r²SCAN run on TiNbZn4 (Pmmm, orthorhombic) finished: titanium 3d occupation number per atom = 3.2, DOS-weighted average of E − E_F over occupied Ti 3d states = -1.44 eV, niobium 4d occupation number per atom = 4.9, DOS-weighted average of E − E_F over occupied Nb 4d states = -1.99 eV, zinc 3d occupation number per atom = 9.9, DOS-weighted average of E − E_F over occupied Zn 3d states = -7.38 eV